Formula & Space group & Case & Method & Result \\
\hline
Cr$_3$IrN(111) surface & Pm$\bar{3}$m, #221 & outermost layer a half-occupied layer of N, subsurface Cr$_3$Ir & r²SCAN & vertical relaxation of surface nitrogen (negative towards the centre of the slab) -0.07 Å \\
β-lutetium disilicate & - & Al on the Si site, optimal growth conditions for forming the defect & r2SCAN with HSE06 band edges & formation energy at the VBM for charge state +2 1.95 eV; formation energy at the VBM for charge state 0 2.19 eV; formation energy at the VBM for charge state -1 3.54 eV \\
LiHgOCl & Pmma, #51 & - & r2SCAN+rVV10 & monolayer ionization energy 6.14 eV; monolayer EA 5.97 eV; layer thickness d (between outermost atomic centres) 8.20 Å; stacking period per layer in the parent crystal 8.79 Å; closest interlayer contact distance 2.90 Å \\
V$_2$Te$_2$O$_9$ & P2$_1$/c, #14 & Cl on the O site, 4e site (0.19, 0.64, 0.95) & r2SCAN with HSE06 band edges & unpaired electron count at charge +1 0.00; unpaired electron count at charge 0 1 \\
CaMg2Ni9 & R-3m & (10-11) surface, ending in Ca over Ni & r²SCAN & vacuum work function 2.88 eV \\
Y$_3$ZrO$_6$(21$\bar{3}$4) surface & R$\bar{3}$, #148 & outermost layer Y, subsurface YO$_2$, Y and Zr$_2$O$_8$, from the bulk band edges & r²SCAN & VBM depth below vacuum 3.02 eV \\
β-lead(II) tellurite & - & vacancy on the O sublattice, 4a site at x = 0.12, y = 0.48, z = 0.6, growth conditions giving the lowest defect formation energy & r2SCAN with HSE06 band edges & formation energy at the VBM for charge state +2 -3.32 eV; formation energy at the VBM for charge state +1 -0.79 eV; formation energy at the VBM for charge state 0 1.03 eV; formation energy at the VBM for charge state -1 4.45 eV; formation energy at the VBM for charge state -2 6.84 eV \\
Magnéli phase V5O9 & P-1 & (10-2) surface, ending in 2 O over 2 O and O & r²SCAN & vacuum work function 5.38 eV \\